Formula  Symmetry  Case  Functional  Remark  Result
ligand-exchange equilibrium [Cu(H2O)6]²⁺ + C10H8N2 ⇌ [Cu(C10H8N2)(H2O)4]²⁺ + 2 H2O in water  -  ligand, in any protonation state: 2,2′-bipyridine  ωB97M-V/C-PCM//B3LYP-D4 with no outer waters  the same calculation in ωB97M-V/SMD missed its lab check  binding constant expressed as log10 K at 25 °C 18.1
2H-molybdenum ditelluride  P6_3/mmc  Au_Mo defect  r2SCAN+rVV10 with HSE06 band edges  such peaks were too low in GaN  PL band maximum ħω_max for radiative capture of a VBM hole in charge state -1 0.69 eV
4H-SiC(0001) passivated with one OH group per surface silicon  -  band of the Si-O stretch of OH bonded to Si (the lower in wavenumber of 2 such; 11 modes per cell), 1.0 nm² cell  r2SCAN+rVV10  an idealized termination  average length of the bonds undergoing the stretching vibration 1.654 angstrom; bond-parallel Cartesian force constant k∥ between the two bonded atoms 23.5 eV/Å²
gas-phase ligand-exchange reaction WOF4 + AlI3 → WOF3I + AlFI2  -  -  ωB97X-D3(BJ)  -  length of the reacting W–F bond in the first reactant 1.85 angstrom; Mayer's bond order for the reacting tungsten-fluorine bond in the first-listed reactant 1.02; Hirshfeld charge of W in the first reactant 1.01 e; r(Al-I) for the reacting bond of reactant 2 2.43 angstrom; Al-I Mayer BO (reacting bond, reactant 2) 1.29; q(Al) (Hirshfeld, second reactant) 0.35 e
dissociation of adsorbed NH3 into adsorbed NH2 and H on the N-covered, Si-terminated TaSi2(10-12) surface (7.9 N nm⁻²)  -  1.53 nm² cell  RPBE//rev-vdW-DF2  the barrier may be too high, as the path starts above the reactants' lowest state; the surface itself rearranges; the layer rearranges into a higher form than its reference, and a lower one may exist; the search may have missed a lower arrangement of the layer; may include a further rebuilding of the surface; any barrier to entering the layer is left out  transition-state energy referenced to the vapor-phase reactant 0.35 eV
monolayer MoS2, with one top S in 16 missing  -  reaction TiCl4 → TiCl3* + Cl* (dissociative adsorption), 1.40 nm² cell  r2SCAN+rVV10  -  change in zero-point energy on adsorption, before reaction 0.01 eV
amorphous oxide of Ga and Zn in the atomic ratio 5:1  -  Ga atom (bonded to 4 O; 3.74 Å from the defect) at an O vacancy (charge +2; the missing O was bonded to 3 Ga; nearest metals Ga at 1.6 Å, Ga at 2.2 Å, Ga at 2.6 Å, Ga at 3.3 Å and Ga at 3.4 Å)  DFT-r2SCAN  not checked against measurements; a learned potential made the glass; includes a lasting rearrangement of the glass; without the cell's charged background, about 0.2 eV higher per unit of positive charge; with the core hole its sign may differ  Ga 1s XPS binding energy shift (initial-state approximation) referenced to the mean of all Ga sites in the defect-free film 0.27 eV; Ga 1s binding energy shift without final-state effects, relative to the same atom in the absence of the defect 0.08 eV
HZO  Pc  Y_Zr-C_O complex, polar orthorhombic phase, Hf and Zr in alternate (001) planes, charge 0, spin 1/2, on the O site with 2 Hf and 1 Zr at a mean 2.11 Å, about C1 symmetry, nucleus: O with 2 Zr at 2.03 to 2.11 Å and 1 Hf at 2.24 Å, 2.75 Å from the atom with the most spin  r2SCAN on HSE06 geometries  this charge is never the stable one; in a test radical the isotropic part was over 25% off the all-electron value  ¹⁷O A_iso -10.3 MHz; anisotropic ¹⁷O hyperfine coupling constant b (A∥ = a + 2b) -3.58 MHz
amorphous InGaZnO4 of low density (5.53 g/cm³)  -  In atom (bonded to 4 O; 2.84 Å from the defect) at an O vacancy holding one H (charge -1; as H on metal; the missing O was bonded to 3 In and 1 Zn; nearest metals Zn at 2.1 Å, In at 2.3 Å, In at 2.5 Å, In at 2.5 Å and In at 2.8 Å)  DFT-r2SCAN  not checked against measurements; a learned potential made the glass; it may ionize in a larger cell; metals trap two of the electrons, and in HSE06 such forms are almost never as stable as charge +1; without the cell's charged background, about 0.2 eV higher per unit of positive charge; with the core hole its sign may differ  In 1s XPS binding energy shift (initial-state approximation) referenced to the mean of all In sites in the defect-free film 0.08 eV; In 1s binding energy shift without final-state effects, relative to the same atom in the absence of the defect 0.10 eV
Si–N bond cleavage in Si(OH)3-NHSiH3 (silicon nitride cluster model) via acid hydrolysis with aqueous H3O⁺  -  2 further explicit waters, etchant at 1 mol/L, associative path  PBE0-D3(BJ)/SMD//B3LYP-D4  this method missed its lab check  reactant-complex free energy at 25 °C, referenced to the free reactants 10.3 kJ/mol; relative Gibbs energy of TS1 (Si-O formation, 25 °C, separated reactants taken as zero) 27.5 kJ/mol; G(adduct intermediate) − G(separated reactants) at 25 °C 10.0 kJ/mol; free-energy change from the separated reactants to the second transition state (Si–N bond scission accompanied by hydrogen transfer) at 25 °C 35.9 kJ/mol; Gibbs energy ΔG of the post-reactive complex relative to the reactants at infinite separation (25 °C) -44.8 kJ/mol
non-crystalline HfO2 layer over a non-crystalline Al2O3 underlayer  -  Hf atom (bonded to 6 O at 1.92 to 2.23 Å; 3.0 Å from the defect's centre; 5.9 Å into the amorphous HfO2 from the other interface) at interstitial H (charge +1; 4.7 Å into the amorphous HfO2 from the interface) in a stack  HSE06 ΔSCF  atoms' shifts narrowly missed their lab check; one small model of the interface; the frozen core made Hf's shifts 21% too large in test molecules  ΔBE(Hf 4f) vs. the interior mean of defect-free amorphous HfO2 -0.17 eV
hexagonal gallium(III) nitride  -  Be_i-Zn_Ga complex, charge +1, atom: N with 1 Be at 1.66 Å, 3 Ga at 1.99 to 2.04 Å and 1 Zn at 2.16 Å, 1.7 Å from the defect  HSE06 ΔSCF on r2SCAN geometries  such values missed their lab check  N 1s core-level shift relative to the perfect crystal 0.71 eV
(001)-oriented polar orthorhombic HfO2 (space group Pca2_1) between short-circuited titanium-terminated TiN(111) electrodes  -  8 cation planes thick, rock-salt TiN strained to fit the film, abrupt single-domain model, polarization counted from cubic fluorite, with 1/2 O removed and 1/2 N added for each outermost cation at its top interface, polarized toward the top interface  RPBE on r2SCAN+rVV10 geometries  not checked against measurements; a band edge is near the Fermi level in r2SCAN+rVV10, so carriers may spill into the film  normal component of the electric field within the film (negative if directed against the polarisation) -4.0 MV/cm
3C-SiC:V (F-43m, [V] = 3.0×10²¹ cm⁻³, 6.25% of Si sites)  -  periodic array of neutral dopants, at the undoped r2SCAN lattice, site symmetry -42m, no spin-orbit coupling  LAK on r2SCAN geometries  not checked against measurements; another form is close in energy, and other methods may prefer it  calculated average energy of the spin-majority V d gap state, referenced to the valence-band maximum 1.38 eV; calculated bottom edge of the V d level (majority spin) in the gap relative to the VBM 1.28 eV; calculated top of the majority-spin-channel V d defect band in the gap, referenced to the VBM 1.47 eV; occupation of the in-gap V d level in the majority-spin channel 100 %; share on V of the majority-spin V d level in the gap 82 %
reaction HfH(cyclo[CCHCHCHCH])Cl* → HfHCl* + cyclo[CCHCHCHCH]* on Hf/N-terminated HfN(100)  -  -  optB88-vdW//rev-vdW-DF2  this method puts whole depositions too far uphill  reaction energy at infinite separation of the adsorbed species 1.45 eV
In2O3 (amorphous)  -  reaction In-O + H2S → In-SH + H-O of one molecule with one In-O bond, at one 2.15 Å bond picked as typical, with the attacked In bonded to 6 O, and the leaving O to 3 In at angles of 90° and 119° to the bond  r2SCAN+rVV10  this method missed its lab check on reaction energies; a learned potential made the glass; other bonds change too; the search is unsure in glasses with a metal; the molecule falls apart with no barrier  Gibbs energy of reaction ΔrG (25 °C, all partial pressures 1 bar) 2.31 eV; Gibbs energy of reaction ΔrG (400 °C, all partial pressures 1 bar) 3.01 eV; Gibbs energy of reaction ΔrG (900 °C, all partial pressures 1 bar) 3.91 eV